DFT results

[optB88-vdW//rev-vdW-DF2] the reaction RhCl(CO)2* + Si* → Rh(CO)2* + SiCl* on Rh(211) precovered with 3.7 Si per nm², 1.07 nm² cell (remark: the same calculation in rev-vdW-DF2 missed its lab check on clean surfaces' barriers; a bond is so stretched that an adsorbate may be little more than its pieces; a ligand is bound by another atom than usual; an adsorbed state may be short-lived; it may split as it lands): activation energy relative to the separately adsorbed reactants = 0.54 eV